Computed values

One impact of a neutral 35 eV Ar atom on Mo(110), with half a layer of O in threefold hollows (2×1) (incident along the normal, aimed at a point 0.1 Å from the middle of the widest gap between the top atoms, on a line that passes 1.57 Å from Mo 0.1 Å below the top and 1.60 Å from Mo 0.1 Å below the top, slab at 0 K, depths below the host's highest atom, negative above it) was studied in r2SCAN molecular dynamics (remark: one trajectory, not a mean), where its projectile KE after 36.5 fs equals 7.57 eV, its projectile KE after 51.4 fs equals 0.49 eV, its projectile KE after 74.4 fs equals 2.84 eV, its projectile KE after 104.3 fs equals 4.11 eV, its projectile KE after 132.5 fs equals 4.64 eV and its projectile KE after 159.8 fs equals 4.71 eV.
Within r2SCAN molecular dynamics, one impact of a neutral 25 eV Ar atom on single-layer WSe2 nanosheet (θ = 0°, impact parameters 1.12 Å to the topmost Se and 1.16 Å to W 1.7 Å below the top, T = 0 K, depth z positive into the slab from the highest host atom, z < 0 above it) (remark: one trajectory, not a mean) is found to have a projectile KE after 59.8 fs of 3.11 eV, a projectile KE after 75 fs of 4.73 eV, a projectile KE after 88.1 fs of 5.65 eV, a projectile KE after 112.3 fs of 6.18 eV and a projectile KE after 124.1 fs of 6.20 eV.
Within r2SCAN molecular dynamics, one impact of a neutral 35 eV Ar atom on amorphous Al2O3 with fluorine, reconstructed (θ = 0°, impact point 0.1 Å from the uppermost Al atom, impact parameter 0.84 Å to an F at +1.3 Å and 0.10 Å to an Al at 0 Å relative to the top, T_s = 0 K, depth positive below the highest host atom, negative above) (remark: one trajectory, not a mean; a learned potential made the glass) is found to have a projectile KE after 1 fs of 35.02 eV, a projectile KE after 6 fs of 34.87 eV, a projectile KE after 11 fs of 33.32 eV, a projectile KE after 16.1 fs of 25.67 eV, a projectile KE after 18.2 fs of 21.30 eV and a projectile KE after 22.9 fs of 16.00 eV.
One impact of a neutral 50 eV Ar atom on W(110) without adsorbates (approach at 75° from perpendicular, extrapolated incoming path passing two first-layer W atoms at 1.83 and 1.43 Å, target temperature 0 K, depth increasing inward from the highest host atom) was studied in r2SCAN molecular dynamics (remark: one trajectory, not a mean), where its projectile KE after 25.9 fs equals 49.88 eV, its projectile KE after 30.1 fs equals 49.79 eV, its projectile KE after 63.9 fs equals 47.47 eV, its projectile KE after 78.6 fs equals 45.94 eV, its projectile KE after 89.9 fs equals 47.46 eV and its projectile KE after 119.6 fs equals 49.18 eV.